Calculated properties

According to revTPSS, ordered PtGe0.25Si0.75 (No. 6) (remark: doubtful: it includes the strain energy of another functional's geometry) has a formation energy of -0.63 eV/atom. At the HSE03 level, Ba4Hf2ZrPbO12 (No. 139) (remark: doubtful: it includes the strain energy of another functional's geometry) shows an excess enthalpy over a mechanical mixture of P4/mmm Ba2HfPbO6 and P4/mmm Ba2HfZrO6 of -6.337 meV/atom. According to PBEsol, a substitutional Cr impurity at the Mo site in WMo2C3 (No. 187) (1 out of 8) has a ΔE_sub of 0.67 eV. According to r2SCAN+D3(BJ), CrSiTe3 (No. 148) has a V/N of 27.7 Å³/atom. At the PBE+U level, the (001) surface of VF2 (P42/mnm) (8.2 Å film) (remark: doubtful: it includes the strain energy of another functional's geometry) shows a γ_surf of 1.05 J m⁻². According to PBEsol, a film, in (010) orientation, of LaPt2GeSi (~11 Å thick ({100} of the parent tetragonal lattice), outermost La replaced by Lu) has an avg. NN distance r_NN of 2.559 angstrom, a distance between the outermost atomic planes of 9.254 angstrom and a nearest-neighbour separation between a substitutional atom and the host film of 2.955 angstrom. According to r2SCAN, a neutral Co vacancy defect (next to 9 Co and 3 Fe) in FeCo2Ni (No. 156) (36-site supercell, all Δμ = 0 relative to the elemental phases) has a defect formation energy of 2.01 eV. According to revPBE+D3(BJ), Rb2FCl (No. 127) has a m_e* of 0.45 mₑ. At the PET-MAD-S 1.6 (machine-learned potential) level, Hf6C5 (No. 12) shows a lowest optical-branch frequency at the BZ center (negative for an imaginary mode) of 123.7 cm^-1. According to PBE, a (100)-oriented surface of HfPtSi2 (No. 31) (4.1-Å-thick slab) has a vacuum work function of 4.51 eV. At the PET-OMat-S (machine-learned potential) level, Ta3Mn3Sn2 (No. 187) shows a V/N of 17.4 Å³/atom. At the PBE level, a neutral Ta vacancy defect in ordered Ta0.5Nb0.5N (No. 164) (in-plane strain: +1.2% biaxial, plane: (0001), cell size: 32 atoms, μ_i = μ_i(pure element)) shows a defect formation energy of 1.24 eV.